According to DFT-PBEsol, Zr2CoIr3In2 [No. 21] ((010) in-plane biaxial strain of +1%) has an electronic DOS in a window of about ±0.2 eV centered on the Fermi energy of 0.343 states/eV per atom, a strain energy of 2.601 meV per atom and an average in-plane stress (tensile positive) of 2.259 GPa.
According to HISS, MgTiZnPt [F-43m] has an electronic DOS in a window of about ±0.2 eV centered on the Fermi energy of 0.373 states/eV per atom and a Fermi velocity averaged over the Fermi surface of 3.785 10⁵ m/s.
At the rSCAN level, HfTaAsP [No. 187] shows an electronic DOS in a window of about ±0.2 eV centered on the Fermi energy of 0.400 states/eV per atom.
At the rVV10 level, TiMnTe4 [No. 164] (pressurized to 1 GPa) shows an electronic DOS in a window of about ±0.2 eV centered on the Fermi energy of 0.613 states/eV per atom, a spin polarisation near the Fermi level of -18.32 % and a largest atomic spin magnetic moment of 2.952 μB.
At the DFT-PBEsol level, Zr3Nb3Ir2 [R32] (on the lattice of Ti3Nb3Ir2) shows an electronic DOS in a window of about ±0.2 eV centered on the Fermi energy of 0.731 states/eV per atom.
At the DFT-PBEsol level, MgNiPtZn [No. 216] (using the MgIrPtZn cell parameters) shows an electronic DOS in a window of about ±0.2 eV centered on the Fermi energy of 0.495 states/eV per atom, a largest atomic spin magnetic moment of 0.000 μB, a direction-averaged ωp of 5.947 eV and a ⟨ρλ⟩ (orientational average) of 9.456 10⁻¹⁶ Ω m².
At the MS-B86bl level, V3AuCu [No. 107] shows an electronic DOS in a window of about ±0.2 eV centered on the Fermi energy of 0.797 states/eV per atom.
At the rev-vdW-DF2 level, CrB [Cmcm] (+2.4% shear strain between [100] and [010]) shows an electronic DOS in a window of about ±0.2 eV centered on the Fermi energy of 0.684 states/eV per atom, a Fermi velocity averaged over the Fermi surface of 3.308 10⁵ m/s, a strain energy of 3.226 meV per atom and a σ_shear of 5.213 GPa.
At the r2SCAN-L level, CaAg2In [No. 225] (pressurized to 6 GPa) shows an electronic DOS in a window of about ±0.2 eV centered on the Fermi energy of 0.424 states/eV per atom and a Fermi velocity averaged over the Fermi surface of 7.943 10⁵ m/s.
At the hybrid DFT (HSE06) level, AuPAs [No. 156] shows an electronic DOS in a window of about ±0.2 eV centered on the Fermi energy of 0.374 states/eV per atom, an elastic stiffness c11 of 143.6 GPa, an elastic stiffness c12 of 83.16 GPa, an elastic stiffness c13 of 82.99 GPa, an elastic stiffness c33 of 139.2 GPa and an elastic stiffness c44 of -17.34 GPa.
According to SOGGA11, Ta2TiW3 [No. 65] has an electronic DOS in a window of about ±0.2 eV centered on the Fermi energy of 1.096 states/eV per atom.
According to DFT-PBEsol, LaCu2Ga3 [No. 191] ((10-10) in-plane biaxial strain of +0.8%) has an electronic DOS in a window of about ±0.2 eV centered on the Fermi energy of 0.306 states/eV per atom, a strain energy of 1.160 meV per atom and an average in-plane stress (tensile positive) of 1.399 GPa.